First-principles data

Calculations on (Mg, Ta) co-doped layered hexagonal AlN with 16.7% Mg and 8.33% Ta on the cation sites, layers held flat (clamped to the wurtzite phase's (0001) plane at +2% biaxial strain, one quasi-random Al36Mg8Ta4N48 cell) with HSE06 on r2SCAN+rVV10 geometries (remark: not checked against measurements) yield an energy relative to the wurtzite film of 184.0 meV per formula unit.
With DFT-r2SCAN, we obtain for an O atom (bonded to 1 In, 1 Ga and 1 Zn; 3.74 Å from the defect) at interstitial H (charge +1; as a hydroxyl; nearest metals In at 2.6 Å, In at 2.7 Å, In at 2.7 Å, Zn at 2.8 Å and Ga at 3.2 Å) in amorphous mixed oxide of indium, gallium and zinc in the atomic proportions 2:1:1 (remark: such values missed their lab check; a learned potential made the glass) a quadrupole coupling C_Q of ¹⁷O of 5.07 MHz and a field-gradient asymmetry η of 0.82.
With rev-vdW-DF2, we obtain for antifluorite Rh<sub>2</sub>P a highest phonon frequency, without LO-TO splitting of 406 cm-1, a zero-point energy of 0.042 eV/atom and a vibrational entropy at 298 K per mole of formula units of 79.9 J/(mol K).
Calculations on the O<sub>i</sub>-C<sub>i</sub> associate in 4H-SiC (4H polytype, charge 0, on the C site with 4 Si at 1.88 to 1.90 Å, atom: Si with 1 O at 1.66 Å and 3 C at 1.84 to 1.86 Å, 1.7 Å from the defect) with HSE06 ΔSCF on r2SCAN geometries (remark: such values missed their lab check; the frozen core may make Si's shifts 10 to 20% too large) yield a core-level Si 2p binding-energy shift (relative to the same site in the perfect crystal) of 0.74 eV and a core-level Si 2p binding-energy shift (relative to the mean over Si's sites in the perfect crystal) of 0.76 eV.
With LAK on r2SCAN geometries, we obtain for an O atom (bonded to 1 In, 1 Ga and 1 Zn; 3.24 Å from the defect) at an O vacancy (charge 0; the missing O was bonded to 2 Ga and 1 Zn; nearest metals In at 2.1 Å, Zn at 2.1 Å, Ga at 2.2 Å, Ga at 2.9 Å and In at 3.2 Å) in amorphous-phase InGaZnO<sub>4</sub> (remark: such values missed their lab check; a learned potential made the glass; the sign means little, as η is near 1) a quadrupole coupling C_Q of ¹⁷O of 5.01 MHz.
Calculations on MoH2Cp adsorbed on Si-terminated Mo5Si3(110) with rev-vdW-DF2 yield a shortest bond from adsorbate Mo to surface Si of 2.50 Å, a shortest bond from adsorbate Mo to surface Mo of 3.05 Å, a shortest bond from adsorbate H to surface Mo of 1.90 Å, a longest Mo-C bond length within the adsorbate of 2.34 Å, a C-C bond length within the adsorbate of 1.43 Å and a Mo-H bond length within the adsorbate of 1.86 Å.
Calculations on the reaction MoCl5 → MoCl4* + Cl* at a full inhibitor layer of tris(dimethylamino)(methyl)silane (bound by SiMe(NMe2)3 → SiC5H15N2* + C2H6N*; 1.3 per nm²), less one molecule per cell, on pristine Mo(110) (1.54 nm² cell, gas at 10 Pa) with transition-state theory on rev-vdW-DF2//r2SCAN+rVV10 (remark: not checked against measurements; an upper limit; with estimated vibrations) yield a log10 of the reaction probability per collision (400 °C) of 0.0.
Calculations on interstitial P in 1T-HfS2 [P-3m1] with DD-RSH-CAM (remark: a lower state may be missing; the guest may have taken a host atom's site; this method missed its lab check) yield a transition level above valence band (+3/-1) of 1.63 eV and a transition level below conduction band (+3/-1) of 0.41 eV.
With HSE06 on r2SCAN geometries, we obtain for a Ga atom (bonded to 4 O; 3.91 Å from the defect) at interstitial H (charge -1; as H on metal; nearest metals Zn at 1.6 Å, In at 2.0 Å, Zn at 2.8 Å, Zn at 3.5 Å and Zn at 3.6 Å) in amorphous mixed oxide of indium, gallium and zinc in the atomic proportions 2:1:2 (remark: such values missed their lab check; a learned potential made the glass; usually not the lowest form at this charge) a quadrupole coupling C_Q of ⁷¹Ga of 23.9 MHz.
Calculations on an O atom (bonded to 3 In and 1 Zn; 3.22 Å from the defect) at interstitial H (charge -1; as a hydroxyl; nearest metals Zn at 2.4 Å, Zn at 2.5 Å, In at 2.7 Å, Zn at 2.8 Å and Zn at 3.3 Å) in amorphous In-Ga-Zn oxide (In:Ga:Zn = 1:1:2) with DFT-r2SCAN (remark: such values missed their lab check; a learned potential made the glass; metals trap two of the electrons, and in HSE06 such forms are almost never as stable as charge +1; includes a lasting rearrangement of the glass) yield a quadrupole coupling C_Q of ¹⁷O of 1.48 MHz and a field-gradient asymmetry η of 0.69.
Calculations on a Mo atom (bonded to O and 4 Cl, and to O of the surface) of intact adsorbed MoOCl4 on α-quartz SiO<sub>2</sub>(0001) with a geminal silanol surface concentration of 9.7 × 10¹⁴ cm⁻² (coverage 0.70 per nm²) with r2SCAN on r2SCAN+rVV10 geometries yield a Bader charge of Mo (ground state) of 2.42 e.
Calculations on a Si dangling bond back-bonded to three O atoms near the Si(001)/SiO<sub>2</sub> interface, model 2 (2.6 Å into the amorphous SiO2 from interface 1, total charge 0, reaction: Si• + HF → Si-F + H) with DFT-HSE06 (remark: one path at one site in one model; the released atom ends up bonded, not free; may include a change elsewhere in the stack; not checked against measurements) yield an energy of the transition state relative to the neutral dangling bond alone and HF in the gas of 0.73 eV and a reaction energy from separated reactants to separated products of -1.02 eV.
Calculations on a C atom (bonded to H, C and N; 1.5 Å above the adsorbate-free surface's top heavy atom) of intact adsorbed imidazole on HfO<sub>2</sub>(-111) (monoclinic, hydroxylated, 2.3 terminal OH nm⁻² + 2.3 bridging OH nm⁻²) (coverage 0.76 per nm²) with r2SCAN ΔSCF on r2SCAN+rVV10 geometries (remark: not checked against measurements) yield a core-level C 1s binding-energy shift (relative to C bonded to H, C and N in gaseous imidazole, 1.37 and 1.37 Å from its heavy neighbours) of 0.39 eV, an initial-state part of the C 1s shift (relative to C bonded to H, C and N in gaseous imidazole, 1.37 and 1.37 Å from its heavy neighbours) of 1.58 eV and a final-state (screening) part of the C 1s shift (relative to C bonded to H, C and N in gaseous imidazole, 1.37 and 1.37 Å from its heavy neighbours) of -1.19 eV.
With RPBE + transition-state theory with r2SCAN vibrations, we obtain for the Ir adatom on a MnP-type IrSi(010) surface terminated by both Ir and Si atoms (ideal cut) (remark: the same calculation in r2SCAN missed its lab check on pure metals' adatoms; the perfect crystal would probably distort at 0 K; a lower path may exist; this ideal face wouldn't be stable in equilibrium; the crystal distorts easily, so it may depend on the cell) a log10 of the defect's own diffusion coefficient in cm²/s at 300 °C (across [100]) of -19.9.
Calculations on a single Ni adatom on θ-TaN(0001), with a full layer of NH in the places of the next N with transition-state theory on r2SCAN+rVV10 with rev-vdW-DF2's prefactor (remark: this method missed its lab check on barriers; the slab's magnetism may be an artefact; an idealized termination) yield a rate per path of hopping in the easiest direction (25 °C) of 3.4 s⁻¹, a rate per path of hopping in the easiest direction (100 °C) of 1100 s⁻¹, a rate per path of hopping in the easiest direction (250 °C) of 760000 s⁻¹ and a rate per path of hopping in the easiest direction (400 °C) of 2.9e+07 s⁻¹.
With r2SCAN+rVV10, we obtain for tetragonal ZrO<sub>2</sub>:Sn (P42/nmc, Sn at 12.5% of cations) (stress-free, one quasi-random Zr28Sn4O64 cell) a mean Bader charge of Sn of 2.58 e, a mean Bader charge of Zr of 2.70 e and a mean Bader charge of O of -1.34 e.
With HISS + transition-state theory with r2SCAN prefactors, we obtain for interstitial H in amorphous In-Ga oxide (In:Ga = 3:1) (180-atom sample no. 1) (remark: a learned potential made the glass; the activation energy is too high, to judge by measurements; the highest saddle's energy is only estimated) a log10 of the defect's diffusivity in cm²/s (charge +1, at 100 °C) of -18.9, a log10 of the defect's diffusivity in cm²/s (charge +1, at 200 °C) of -15.1, a log10 of the defect's diffusivity in cm²/s (charge +1, at 300 °C) of -12.6 and a log10 of the defect's diffusivity in cm²/s (charge +1, at 400 °C) of -10.9.
Calculations on SbEt3 adsorbed on bare Cu(111) (coverage 0.67 per nm², intact) with rev-vdW-DF2 (remark: the same calculation in r2SCAN+rVV10 missed its lab check) yield an adsorption energy (negative if bound) of -1.56 eV.
Calculations on polar Pca2₁ ZrO<sub>2</sub> containing Er on 6.25% of cation sites together with compensating O-site vacancies on 1.56% of O sites ((001) film at -2% biaxial strain, one quasi-random Zr30Er2O63 cell) with r2SCAN+rVV10 (remark: not checked against measurements) yield a lattice constant a of 5.173 Å, a lattice constant b of 4.974 Å and a lattice constant c of 5.180 Å.
With PBEsol on HSE06 geometries, we obtain for the C<sub>i</sub>-Sn<sub>Si</sub> associate in Si (charge +1, spin 1/2, about Cs symmetry, nucleus: C with 3 Si at 1.78 to 1.83 Å, part of the defect and with the most spin) (remark: sensitive to the k-mesh; rough, as it's sensitive to the k-mesh) an isotropic ¹³C hyperfine coupling a of 14.1 MHz and an axial ¹³C hyperfine coupling b (A∥ = a + 2b) of 16.0 MHz.
Calculations on the electron-attachment-induced cleavage of vapor-phase MnBr(CO)3 into neutral Mn(CO)3 and the atomic bromine anion with ωB97M-V//ωB97X-D3(BJ) (remark: not checked against measurements; the double hybrid and the other functionals disagree) yield a thermochemical threshold energy at 0 K of 0.31 eV.
With PBEsol + Boltzmann transport with a constant mean free path, we obtain for HfSiTe [P4/nmm] (r2SCAN structure) (remark: the same calculation in r2SCAN missed its lab check; without dispersion, so weakly bound layers or chains may lie too far apart; so anisotropic that a polycrystal's value can lie far from the mean) an ordinary weak-field Hall coefficient at 295 K (negative if electron-like) (field along a) of -10.1 ×10⁻¹⁰ m³/C, an ordinary weak-field Hall coefficient at 295 K (negative if electron-like) (field along c) of 0.717 ×10⁻¹⁰ m³/C and an ordinary weak-field Hall coefficient at 295 K (negative if electron-like) (averaged over directions) of -6.52 ×10⁻¹⁰ m³/C.
Calculations on Re<sub>Si</sub> in beta-Si<sub>3</sub>N<sub>4</sub> [P6<sub>3</sub>/m] (net spin 0 μB at charge -1 and 1 μB at charge -2, in a metastable form at charge -2) with DD-r2SCAN (remark: one charge is never the lowest (negative U); such values missed their lab check) yield an emission width at 0 K (hole capture at charge -2) of 0.51 eV.
Calculations on the elementary step Si(CH<sub>3</sub>)<sub>2</sub>(OH)* + * → Si(CH<sub>3</sub>)<sub>2</sub>* + OH* on W(110) with r2SCAN+rVV10//rev-vdW-DF2 (remark: the same calculation in rev-vdW-DF2 missed its lab check) yield an activation barrier from the adsorbed reactant of 0.70 eV.